Simulation summary

## S/Ir(100) with 10.2 S atoms nm⁻² adsorbed on the originally clean surface, 1.18 nm² supercell
rev-vdW-DF2//r²SCAN+rVV10 results
remark: r2SCAN+rVV10 missed its lab check on level shifts
WF: 5.25 eV
work-function difference, modified minus unmodified surface: -0.55 eV

## rearranged form of amorphous Ta2O5 with OH, after adsorbing 6.3 HCl per nm², removal of one surface atom as TaCl5(g), 1.27 nm² cell
RPBE//r²SCAN+rVV10 results
remark: not checked against measurements; a rebuilt layer, which a real surface needn't reach; an upper bound; one patch of a glass that a learned potential made; the starting surface has a lower form
lowest removal energy found among the sites, with any ligands supplied by the surface: 1.13 eV

## HfSiO4 [I41/amd], La on Hf's site next to P on Si's site, in its lowest form at each charge
DFT-HSE06 results
remark: its two charges lie on unlike sites or axes; not checked against measurements
(0/-2) charge transition level above the VBM at -1.5% hydrostatic volume change: 6.036 eV
(0/-2) charge transition level above the VBM at +1.5% hydrostatic volume change: 5.880 eV
ε(0/-2) − E_VBM at -2% biaxial (001) strain: 5.964 eV
ε(0/-2) − E_VBM at +2% biaxial (001) strain: 5.947 eV
Fermi level above EV at which the stable charge state changes between 0 and -2, for the lowest-energy defect orientation at -1% strain under uniaxial stress along [100]: 5.962 eV
Fermi level above EV at which the stable charge state changes between 0 and -2, for the lowest-energy defect orientation at +1% strain under uniaxial stress along [100]: 5.957 eV

## surface reaction CH3CH2I_ads → CH2CH2I_ads + H_ads on Mo(110) with 5.3 × 10¹⁴ cm⁻² of preadsorbed I, supercell area of 1.12 nm²
rev-vdW-DF2 results
remark: this method missed its lab check on clean surfaces' barriers; the barrier may be too high, as the path starts above the reactants' lowest state; the saddle is mainly another motion than the bond's breaking; further bonds break past the saddle
activation energy from the adsorbed reactant: 0.55 eV

## non-crystalline In-Zn oxide of metal composition In:Zn = 2:1, O atom (bonded to 3 In; to 3 In and 1 Zn without the defect; 3.60 Å from the defect) at two interstitial H from a split H2 (charge 0; as one H on metal and a hydroxyl; the metals nearest to either H are Zn at 1.6 Å, Zn at 2.4 Å, In at 2.5 Å, Zn at 2.6 Å and In at 2.7 Å)
HSE06 on r²SCAN geometries results
remark: such values missed their lab check; a learned potential made the glass; the sign means little, as η is near 1
¹⁷O quadrupole coupling C_Q (eQV_zz/h): -3.88 MHz

## monoclinic zirconium dioxide, Si_Zr–C_O complex, charge +1, spin 1/2, on the O site with 4 Zr at a mean 2.21 Å, about C1 symmetry, nucleus: Zr with 7 O at 2.02 to 2.31 Å, 3.21 Å from the atom with the most spin
DFT-HSE06 results
remark: this charge is never the stable one
quadrupolar coupling constant of ⁹¹Zr: -37.6 MHz
EFG asymmetry parameter η: 0.43
Voronoi spin population of the atom: 0.008 electrons
Ns↑ − Ns↓ in the atom's PAW sphere: 0.002 electrons
l = 1 component of the spin population in the atom's PAW sphere: 0.001 electrons
d-projected spin magnetization within the atom's PAW sphere: 0.005 electrons

## gas-phase abstraction Ti(N(CH3)2)2Cl2 + O → Ti(CH3NCH2)(N(CH3)2)Cl2 + OH
transition-state theory with Eckart tunneling on ωB97M-V//ωB97X-D3(BJ) results
remark: not checked against measurements; in ωB97M-V at 300 °C it's limited by collisions, so only an upper bound; overstated, as the saddle lies below the reactants; the pair may be trapped as a complex
log₁₀[k∞(100 °C)/(cm³ molec⁻¹ s⁻¹)]: -9.2
log₁₀[k∞(200 °C)/(cm³ molec⁻¹ s⁻¹)]: -9.2
log₁₀[k∞(300 °C)/(cm³ molec⁻¹ s⁻¹)]: -9.1
log₁₀[k∞(400 °C)/(cm³ molec⁻¹ s⁻¹)]: -9.1

## amorphous In-Ga-Zn oxide (In:Ga:Zn = 1:1:2), In atom (bonded to 5 O; 3.64 Å from the defect) at interstitial H (charge -1; as H on metal; nearest metals Ga at 1.7 Å, In at 1.9 Å, Zn at 2.8 Å, Zn at 2.9 Å and Zn at 3.2 Å)
HSE06 on r²SCAN geometries results
remark: such values missed their lab check, which had only other elements; a learned potential made the glass; usually not the lowest form at this charge
C_Q (e²qQ/h) of ¹¹⁵In: 274 MHz

## trimolybdenum silicide [Pm-3n], P_i, ground-state configuration, 1 Si and 3 Mo around P, matrix Si forced out of lattice positions
DFT-r2SCAN results
d_min(P-Si): 1.99 Å
d_min(P-Mo): 2.28 Å
distance from P to the nearest ideal Si lattice site (vacant): 1.08 Å

## non-crystalline Ga-Zn oxide of metal composition Ga:Zn = 5:1, Zn atom (bonded to 4 O at 1.93 to 2.06 Å), defect-free, melt-quenched sample 5
r²SCAN with semicore states results
remark: such values missed their lab check; a learned potential made the glass
electric quadrupole interaction constant C_Q(⁶⁷Zn): 25.6 MHz

## Hf0.25Zr0.75O2:Sr (Pca2₁, 6.25% cation-site substitution, 3.12% of O sites vacant for charge balance), 0 GPa, Zr23Hf7Sr2O62 quasirandom supercell, single configuration, single domain, 1-axis on the long axis, 3-axis on the polarization vector as defined from cubic fluorite
DFT-PBEsol results
remark: not checked against measurements
elastic constant C11: 334 GPa
elastic constant C22: 331 GPa
elastic constant C33: 336 GPa
elastic constant C23: 113 GPa
elastic constant C13: 110 GPa
elastic constant C12: 133 GPa

## amorphous In-Zn oxide (In:Zn = 1:2), H atom (neighbours In at 1.80 Å (which has 4 O); nearest O at 2.71 and 2.73 Å) at an O vacancy holding two H (charge 0; as two H on metals; the missing O was bonded to 1 In and 3 Zn; nearest metals Zn at 1.9 Å, Zn at 2.0 Å, In at 2.1 Å, Zn at 2.7 Å and Zn at 2.9 Å)
DFT-r2SCAN results
remark: such values missed their lab check, which had only other elements; a learned potential made the glass
²H quadrupole coupling constant C_Q: 0.051 MHz
EFG asymmetry parameter η: 0.04

## surface reaction CH3NH2* → CH2NH2* + H* over θ-CuAl2(101) (Al/Cu termination)
harmonic transition-state theory on RPBE//rev-vdW-DF2 results
decadic logarithm of the forward rate coefficient in s⁻¹ at 200 °C: -5.9
decadic logarithm of the forward rate coefficient in s⁻¹ at 300 °C: -2.8
decadic logarithm of the forward rate coefficient in s⁻¹ at 400 °C: -0.6
log10 of the site-normalized backward rate constant in s⁻¹ at unit coverages, 300 °C: 1.9
base-10 logarithm of the reactive sticking coefficient at 300 °C: -14.9

## gallium(III) arsenide [F-43m], ordered alloy with selenium at a site fraction x = 1/8 on the arsenic sublattice, Ga8As7Se (F-43m), uncharged cell
RPBE results
lattice constant a_avg expressed for the parent unit cell: 5.863 Å

## Al/Co-terminated CoAl(110) with one Co atom 4.1 Å below the surface replaced by Nb
rev-vdW-DF2 results
remark: this method missed its lab check on pure metals
substitution energy ΔE_sub (Nb source: solid Nb, Co sink: bulk ferromagnetic Co): 2.76 eV

## reaction Ru(C2H5)Cp(CO)2* + H* → Ru(C2H5)(CO)2* + CpH* on Ru(10-11)
harmonic transition-state theory on r²SCAN+rVV10//rev-vdW-DF2 results
remark: the same calculation in rev-vdW-DF2 missed its lab check on barriers; the saddle is only one stage's, and another may be higher; DFT didn't follow the whole path
log10 of the site-normalized forward rate constant in s⁻¹ at unit coverages, 200 °C: 3.5
log10 of the site-normalized forward rate constant in s⁻¹ at unit coverages, 300 °C: 5.2
log10 of the site-normalized forward rate constant in s⁻¹ at unit coverages, 400 °C: 6.5
log10 of the site-normalized backward rate constant in s⁻¹ at unit coverages, 300 °C: -3.5

## hydroxylated m-HfO2(-111) with 2.3 terminal and 2.3 bridging OH groups per nm², band of the O-H stretch of hydrogen-bonded OH bonded to two Hf (the highest in wavenumber of 3 such; one mode per cell) at the reacting site after the step O-H* + TaCl5 → O-TaCl4* + HCl, 1.3 nm² surface cell
DFT-PBEsol results
remark: such values missed their lab check in r2SCAN+rVV10; the product may have lower forms
ω_harm: 3175 cm-1

## GaN [P63mc], ordered alloy with Sc on 1 of 6 Ga sites, wurtzite structure, neutral Ga5ScN6 cell of symmetry P31m, in shear on (10-10) along [-12-10], other stresses relaxed
DFT-r2SCAN results
strain normal to the shear plane at 21% shear strain: 2.7 %
strain normal to the shear plane at 24.5% shear strain: 3.3 %
strain normal to the shear plane at 26.3% shear strain: 3.5 %
strain normal to the shear plane at 28% shear strain: 3.8 %
strain normal to the shear plane at 29.8% shear strain: 4.0 %
strain normal to the shear plane at 31.5% shear strain: 4.1 %

## zircon (ZrSiO4), H_i–Al_Si complex, ground-state configuration in each charge state
DFT-HSE06 results
remark: the pair may not be bound; not checked against measurements
hydrostatic strain-induced shift in formation energy for charge state q = -2 at ΔV/V = -1.5%, with EF at the valence band maximum: 187 meV
hydrostatic strain-induced shift in formation energy for charge state q = -2 at ΔV/V = +1.5%, with EF at the valence band maximum: -192 meV
formation energy at -2% (001) biaxial strain relative to the unstrained crystal, charge state -2, Fermi level at the valence band maximum: 64 meV
formation energy at +2% (001) biaxial strain relative to the unstrained crystal, charge state -2, Fermi level at the valence band maximum: -71 meV
strain-induced shift in formation energy for the lowest-energy defect orientation, uniaxial stress along [100], -1% strain, q = -2, EF = E_VBM: 2 meV
strain-induced shift in formation energy for the lowest-energy defect orientation, uniaxial stress along [100], +1% strain, q = -2, EF = E_VBM: -28 meV

## transition state for diffusion of O into the Si-terminated C49-TiSi2(021) surface, axes a < c < b, 1.2 O atoms/nm², between its most stable site on the surface and that up to 2.37 Å deep
rev-vdW-DF2 results
remark: the real surface would probably be partly covered by its own adatoms; the saddle leads to a state with a displaced host atom
Δz of O from the topmost clean-surface atoms (positive outward): -2.01 Å
distance between O and the closest Si atom: 1.71 Å
distance between O and the closest Ti atom: 2.01 Å
q_Bader(O): -1.62 e

## rhombohedral LaAlO3 [R-3c], Ca on La's site next to Hf on Al's site, in its lowest form at each charge
DFT-HSE06 results
remark: rough, as the host's stress is far from linear; depends on the cell's size; not checked against measurements
V_rel (q = 0): 13.0 Å³
rate of change of formation energy with (001) in-plane biaxial tensile strain at charge 0: -55 meV/%
strain derivative of the defect formation energy for uniaxial stress along [100] (tensile strain positive), charge state 0, minimum over defect orientations: -89 meV/%
strain sensitivity of the defect formation energy under [100] uniaxial tensile stress, signed maximum over orientations (q = 0): 47 meV/%

## bilayer of H-WSTe (S-W-Te from the bottom) midway between AbA BcB and AbA CaC stacking, sites labeled bottom to top, uppercase for anions and lowercase for cations
DFT (LDA) results
remark: not checked against measurements; rough, as the gap is nearly or fully closed
ΔE_tot w.r.t. AbA BcB stacking: 31.27 meV per unit cell
interlayer gap Δz between the interfacial atomic planes: 3.276 Å
electrostatic potential difference (vacuum above minus vacuum below): 2511.5 mV

## C [Fd-3m], Mg on C's site next to Sn on C's site, in its lowest form at each charge
DFT-r2SCAN results
relaxation volume at charge -1, Fermi level at the top of the valence band: 24.5 Å³
relaxation volume for q = -1, EF at the CBM: 23.7 Å³
minimum dE_f/dε over defect orientations for biaxial tensile strain in the (001) plane, q = -1, EF at the VBM: -1304 meV/%
maximum dE_f/dε over defect orientations for biaxial tensile strain in the (001) plane, q = -1, EF at the VBM: -1188 meV/%
dE_f/dε for uniaxial stress ∥ [110] (ε > 0 in tension, q = -1, EF = E_VBM, min. over orientations): -944 meV/%
strain coefficient of the formation energy (tension positive) for uniaxial loading along [110] with free lateral relaxation, most positive over orientations, charge -1, Fermi level at EV: -343 meV/%

## oxygen vacancy near the a-La2O3/a-SiO2 interface, z = 3.1 Å into amorphous La2O3, with z = 0 at interface 1
TASK results
remark: one site in one model; shallow levels aren't counted; a lower structure may be missing
stable charge state at the VBM of amorphous La2O3: 2 e
thermodynamically stable charge state for EF at the a-La2O3 CBM: -2 e